First-principles data

amorphous In-Ga-Zn oxide (In:Ga:Zn = 2:1:3), O atom (bonded to 1 In and 3 Zn; to 4 Zn without the defect; 2.79 Å from the defect) at interstitial H (charge -1; as H on metal; nearest metals Zn at 1.7 Å, Zn at 1.7 Å, Zn at 2.5 Å, Zn at 2.7 Å and In at 3.0 Å)
functional: LAK on r²SCAN geometries
remark: such values missed their lab check; a learned potential made the glass; usually not the lowest form at this charge; includes a lasting rearrangement of the glass
¹⁷O NMR quadrupolar coupling parameter C_Q: 2.52 MHz

amorphous InGaZnO_x (In/Ga/Zn molar ratio 2/3/1), O atom (neighbours Ga at 1.94 Å (which has 4 O), Ga at 2.00 Å (4 O), In at 2.16 Å (6 O), In at 2.52 Å (6 O); 1.98 Å from the defect) at an O vacancy (charge 0; the missing O was bonded to 1 In and 2 Ga; nearest metals In at 1.6 Å, Ga at 1.8 Å, Ga at 2.1 Å, In at 2.9 Å and In at 3.6 Å)
functional: LAK on r²SCAN geometries
remark: such values missed their lab check; a learned potential made the glass
¹⁷O NMR quadrupolar coupling parameter C_Q: -3.15 MHz
electric-field-gradient (EFG) asymmetry η: 0.83

a-In-Ga-O (cation ratio In:Ga = 1:1), O atom (bonded to 4 In; 2.37 Å from the defect) at an O vacancy holding one H (charge +1; as H on metal; the missing O was bonded to 3 In and 1 Ga; nearest metals In at 2.5 Å, In at 2.5 Å, In at 2.7 Å, Ga at 2.7 Å and In at 3.0 Å)
functional: LAK on r²SCAN geometries
remark: such values missed their lab check; a learned potential made the glass; includes a lasting rearrangement of the glass
¹⁷O NMR quadrupolar coupling parameter C_Q: -2.42 MHz

amorphous In-Ga oxide (In:Ga = 1:5), O atom (bonded to 1 In and 2 Ga; 2.94 Å from the defect) at interstitial H (charge -1; as a hydroxyl; nearest metals Ga at 2.3 Å, Ga at 2.8 Å, Ga at 2.8 Å, Ga at 2.8 Å and Ga at 3.2 Å)
functional: r2SCAN
remark: such values missed their lab check; a learned potential made the glass; the structure isn't a minimum in HSE06; metals trap two of the electrons, and in HSE06 such forms are almost never as stable as charge +1
¹⁷O NMR quadrupolar coupling parameter C_Q: 6.12 MHz
electric-field-gradient (EFG) asymmetry η: 0.43

amorphous In-Zn oxide (In:Zn = 2:1), O atom (bonded to 3 In and 1 Zn; to 2 In and 1 Zn without the defect; 3.60 Å from the defect) at interstitial H (charge -1; as a hydroxyl; nearest metals Zn at 2.3 Å, In at 2.5 Å, In at 2.7 Å, In at 2.8 Å and In at 2.9 Å)
functional: LAK on r²SCAN geometries
remark: such values missed their lab check; a learned potential made the glass; it may ionize in a larger cell; metals trap two of the electrons, and in HSE06 such forms are almost never as stable as charge +1
¹⁷O NMR quadrupolar coupling parameter C_Q: -2.90 MHz

low-density non-crystalline InGaZnO4 (mass density 4.75 g/cm³), O atom (bonded to 1 Ga and 2 Zn; 3.78 Å from the defect) at interstitial H (charge -1; as a hydroxyl; nearest metals Zn at 2.6 Å, Zn at 2.7 Å, In at 3.0 Å, Ga at 3.5 Å and In at 3.8 Å)
functional: LAK on r²SCAN geometries
remark: such values missed their lab check; a learned potential made the glass; the structure isn't a minimum in HSE06; metals trap two of the electrons, and in HSE06 such forms are almost never as stable as charge +1; includes a lasting rearrangement of the glass
¹⁷O NMR quadrupolar coupling parameter C_Q: 4.41 MHz

a-Ga-Zn-O (cation ratio Ga:Zn = 1:1), O atom (bonded to 2 Ga and 2 Zn at 1.92 to 2.08 Å), defect-free, quenched sample 3
functional: HSE06 on r²SCAN geometries
remark: such values missed their lab check; a learned potential made the glass
¹⁷O NMR quadrupolar coupling parameter C_Q: 3.12 MHz

amorphous InGaZnO_x (In/Ga/Zn molar ratio 5/1/6), O atom (bonded to 1 In and 3 Zn; 2.89 Å from the defect) at interstitial H (charge +1; as a hydroxyl; nearest metals In at 2.6 Å, Zn at 2.7 Å, In at 2.8 Å, In at 2.8 Å and Ga at 2.9 Å)
functional: LAK on r²SCAN geometries
remark: such values missed their lab check; a learned potential made the glass
¹⁷O NMR quadrupolar coupling parameter C_Q: -1.46 MHz

amorphous In-Ga-Zn oxide (In:Ga:Zn = 2:1:2), O atom (bonded to 2 In and 1 Zn; 3.35 Å from the defect) at interstitial H (charge -1; as H on metal; nearest metals Zn at 1.7 Å, Zn at 1.8 Å, In at 3.0 Å, Ga at 3.0 Å and In at 3.2 Å)
functional: LAK on r²SCAN geometries
remark: such values missed their lab check; a learned potential made the glass; usually not the lowest form at this charge
¹⁷O NMR quadrupolar coupling parameter C_Q: 4.71 MHz

amorphous Ga-Zn oxide (Ga:Zn = 5:1), O atom (bonded to 2 Ga and 1 Zn; 2.78 Å from the defect) at an O vacancy with one H 3.9 Å away (charge -1; as H on metal; the missing O was bonded to 2 Ga and 2 Zn; the metals nearest to the vacant site are Ga at 1.4 Å, Ga at 1.7 Å, Ga at 2.1 Å, Ga at 3.0 Å and Ga at 3.6 Å)
functional: HSE06 on r²SCAN geometries
remark: such values missed their lab check; a learned potential made the glass; metals trap two of the electrons
¹⁷O NMR quadrupolar coupling parameter C_Q: 4.16 MHz

amorphous In-Ga-Zn oxide (In:Ga:Zn = 1:4:1), O atom (bonded to 2 Ga and 1 Zn at 1.81 to 2.04 Å), defect-free, quenched sample 6
functional: r2SCAN
remark: such values missed their lab check; a learned potential made the glass
¹⁷O NMR quadrupolar coupling parameter C_Q: 4.88 MHz
electric-field-gradient (EFG) asymmetry η: 0.47

amorphous InGaZnO_x (In/Ga/Zn molar ratio 3/2/1), O atom (bonded to 2 In and 1 Ga at 1.84 to 2.22 Å), defect-free, quenched sample 6
functional: r2SCAN
remark: such values missed their lab check; a learned potential made the glass
¹⁷O NMR quadrupolar coupling parameter C_Q: 5.50 MHz
electric-field-gradient (EFG) asymmetry η: 0.47

a-In-Ga-O (cation ratio In:Ga = 2:1), O atom (bonded to 3 In and 1 Ga at 1.88 to 2.33 Å), defect-free, quenched sample 5
functional: HSE06 on r²SCAN geometries
remark: such values missed their lab check; a learned potential made the glass
¹⁷O NMR quadrupolar coupling parameter C_Q: 2.23 MHz

amorphous InGaZnO_x (In/Ga/Zn molar ratio 2/1/1), O atom (bonded to 2 In and 1 Zn; 2.98 Å from the defect) at an O vacancy holding one H (charge -1; as H on metal; the missing O was bonded to 3 In and 1 Zn; nearest metals Zn at 1.7 Å, In at 1.9 Å, In at 2.0 Å, In at 2.4 Å and Ga at 3.7 Å)
functional: LAK on r²SCAN geometries
remark: such values missed their lab check; a learned potential made the glass; it may ionize in a larger cell; metals trap two of the electrons, and in HSE06 such forms are almost never as stable as charge +1
¹⁷O NMR quadrupolar coupling parameter C_Q: 2.85 MHz

a-In-Ga-O (cation ratio In:Ga = 3:1), O atom (bonded to 2 In and 1 Ga at 1.86 to 2.18 Å), defect-free, quenched sample 8
functional: r2SCAN
remark: such values missed their lab check; a learned potential made the glass
¹⁷O NMR quadrupolar coupling parameter C_Q: 4.02 MHz
electric-field-gradient (EFG) asymmetry η: 0.24

a-Ga-Zn-O (cation ratio Ga:Zn = 2:1), O atom (bonded to 3 Ga; 2.82 Å from the defect) at an O vacancy (charge +2; the missing O was bonded to 2 Ga and 1 Zn; nearest metals Ga at 2.0 Å, Ga at 2.4 Å, Zn at 2.9 Å, Ga at 3.0 Å and Zn at 3.7 Å)
functional: HSE06 on r²SCAN geometries
remark: such values missed their lab check; a learned potential made the glass; includes a lasting rearrangement of the glass
¹⁷O NMR quadrupolar coupling parameter C_Q: 6.36 MHz

amorphous InGaZnO_x (In/Ga/Zn molar ratio 1/1/2), O atom (bonded to 1 In, 1 Ga and 2 Zn at 1.83 to 2.36 Å), defect-free, quenched sample 8
functional: HSE06 on r²SCAN geometries
remark: such values missed their lab check; a learned potential made the glass
¹⁷O NMR quadrupolar coupling parameter C_Q: -2.02 MHz

amorphous InGaZnO_x (In/Ga/Zn molar ratio 10/1/1), O atom (bonded to 3 In; 2.70 Å from the defect) (the lower in coupling of 2 such) at an O vacancy with one H 2.1 Å away (charge -1; as H on metal; the missing O was bonded to 3 In and 1 Zn; the metals nearest to the vacant site are In at 1.6 Å, In at 1.8 Å, Zn at 2.4 Å, In at 2.8 Å and In at 3.5 Å)
functional: HSE06 on r²SCAN geometries
remark: such values missed their lab check; a learned potential made the glass; it may ionize in a larger cell; metals trap two of the electrons, and in HSE06 such forms are almost never as stable as charge +1
¹⁷O NMR quadrupolar coupling parameter C_Q: 5.32 MHz

amorphous In-Ga oxide (In:Ga = 1:2), O atom (bonded to 3 Ga; 3.50 Å from the defect) at interstitial H (charge -1; as a hydroxyl; nearest metals Ga at 2.5 Å, Ga at 2.6 Å, In at 2.8 Å, In at 3.0 Å and In at 3.1 Å)
functional: HSE06 on r²SCAN geometries
remark: such values missed their lab check; a learned potential made the glass; metals trap two of the electrons, and in HSE06 such forms are almost never as stable as charge +1; includes a lasting rearrangement of the glass
¹⁷O NMR quadrupolar coupling parameter C_Q: 5.99 MHz

amorphous InGaZnO_x (In/Ga/Zn molar ratio 1/1/4), O atom (bonded to 1 In and 3 Zn; 3.00 Å from the defect) at an O vacancy holding two H (charge 0; as two H on metals; the missing O was bonded to 2 In and 2 Zn; nearest metals In at 2.0 Å, Zn at 2.1 Å, Zn at 2.2 Å, In at 2.9 Å and Ga at 3.1 Å)
functional: LAK on r²SCAN geometries
remark: such values missed their lab check; a learned potential made the glass
¹⁷O NMR quadrupolar coupling parameter C_Q: 1.76 MHz

amorphous InGaZnO_x (In/Ga/Zn molar ratio 3/1/2), O atom (bonded to 2 In and 2 Zn; 3.76 Å from the defect) at an O vacancy with one H 4.4 Å away (charge -1; as H on metal; the missing O was bonded to 3 In; the metals nearest to the vacant site are In at 1.5 Å, In at 2.2 Å, Ga at 2.5 Å, In at 2.7 Å and In at 3.5 Å)
functional: LAK on r²SCAN geometries
remark: such values missed their lab check; a learned potential made the glass; it may ionize in a larger cell; metals trap two of the electrons, and in HSE06 such forms are almost never as stable as charge +1; includes a lasting rearrangement of the glass
¹⁷O NMR quadrupolar coupling parameter C_Q: -2.28 MHz

a-In-Zn-O (cation ratio In:Zn = 1:5), O atom (bonded to 1 In and 3 Zn; 2.70 Å from the defect) at an O vacancy (charge 0; the missing O was bonded to 1 In and 3 Zn; nearest metals In at 2.1 Å, Zn at 2.2 Å, Zn at 2.5 Å, Zn at 2.7 Å and Zn at 3.1 Å)
functional: LAK on r²SCAN geometries
remark: such values missed their lab check; a learned potential made the glass; it may ionize in a larger cell
¹⁷O NMR quadrupolar coupling parameter C_Q: -1.77 MHz

amorphous InGaZnO_x (In/Ga/Zn molar ratio 1/3/6), O atom (bonded to 4 Zn; 3.19 Å from the defect) at interstitial H (charge +1; as a hydroxyl; nearest metals Ga at 2.4 Å, Zn at 2.6 Å, Zn at 2.6 Å, Ga at 2.8 Å and Zn at 3.1 Å)
functional: LAK on r²SCAN geometries
remark: such values missed their lab check; a learned potential made the glass; the sign means little, as η is near 1
¹⁷O NMR quadrupolar coupling parameter C_Q: -1.78 MHz

amorphous InGaZnO_x (In/Ga/Zn molar ratio 3/1/1), O atom (bonded to 3 In; 2.14 Å from the defect) at interstitial H (charge -1; as a hydroxyl; nearest metals Ga at 2.5 Å, In at 2.6 Å, In at 2.6 Å, Ga at 2.6 Å and In at 3.1 Å)
functional: LAK on r²SCAN geometries
remark: such values missed their lab check; a learned potential made the glass; metals trap two of the electrons, and in HSE06 such forms are almost never as stable as charge +1
¹⁷O NMR quadrupolar coupling parameter C_Q: 3.75 MHz